Computed values

crystal & space group & system & functional & remark & result \\
\hline
monoclinic ordered Ge$_{0.75}$Si$_{0.25}$O$_{2}$ & C2, #5 & $\mathrm{V_{Ge}}^{0}$ defect (site 2 of 2), 24-atom cell & r2SCAN & - & net spin magnetization integrated over the cell 4 μB \\
Y3ScO6 & R3 & Hf substituting for Y (site 3 of 3), 1 in 9 & r2SCAN & - & net spin magnetization integrated over the cell 1 μB; largest local magnetic moment (spin contribution) 0.191 μB \\
KAlSiO4 & P31c & Ba substituting for K, 25% Ba & WC & - & net spin magnetization integrated over the cell 0.920 μB; largest local magnetic moment (spin contribution) 0.041 μB \\
ZnF2 & Pbcn & neutral Zn vacancy, 24-atom cell & PBEsol & - & net spin magnetization integrated over the cell 2 μB; largest local magnetic moment (spin contribution) 0.136 μB \\
Bi3SbTe6 & - & Sn substituting for Bi (site 2 of 3) in a sheet, 1 in 6 & optB86b-vdW & doubtful: differences from other cells or methods may come from unequal k-meshes, smearings or other settings & net spin magnetization integrated over the cell 0.005 μB; largest local magnetic moment (spin contribution) 0.001 μB \\
monoclinic Cl2 H4 Mn1 O2 & C2/m, #12 & $\mathrm{Al_{Mn}}$ defect, 1 in 4 & r2SCAN & not the ground state & net spin magnetization integrated over the cell 14 μB; largest local magnetic moment (spin contribution) 3.929 μB \\
hexagonal gallium monosulfide & P6$_{3}$mc, #186 & $\mathrm{Bi_{S}}$ defect (site 1 of 4), 1 in 24 & LDA & doubtful: the moment doesn't fit the electron count, so bands are partly filled on this k-mesh & net spin magnetization integrated over the cell 0.737 μB; largest local magnetic moment (spin contribution) 0.367 μB \\
monoclinic Ge4 S1 Se2 Te1 & Pm, #6 & $\mathrm{Al_{Ge}}$ defect (site 2 of 4), 1 in 16 & r2SCAN & doubtful: the moment doesn't fit the electron count, so bands are partly filled on this k-mesh & net spin magnetization integrated over the cell 0.555 μB; largest local magnetic moment (spin contribution) 0.059 μB \\
trigonal ordered MoSe$_{0.25}$Te$_{1.75}$ & P3m1, #156 & $\mathrm{I_{Te}}$ defect (site 3 of 7), 1 in 21 & LDA & doubtful: the moment doesn't fit the electron count, so bands are partly filled on this k-mesh & net spin magnetization integrated over the cell 0.520 μB; largest local magnetic moment (spin contribution) 0.127 μB \\
Na3SbO4 & P-43n & Ge substituting for Sb, 1 in 4 & r2SCAN+rVV10 & - & net spin magnetization integrated over the cell 1 μB; largest local magnetic moment (spin contribution) 0.196 μB \\
HFeO2 & Pmn21 & Ga substituting for Fe, 1 in 8 & HSE06 & - & net spin magnetization integrated over the cell 7 μB; largest local magnetic moment (spin contribution) 0.903 μB \\
spinel cadmium selenochromite & Fd$\bar{3}$m, #227 & $\mathrm{Ti_{Cr}}$ defect, 25% Ti & MS2 & - & net spin magnetization integrated over the cell 10 μB; largest local magnetic moment (spin contribution) 2.822 μB \\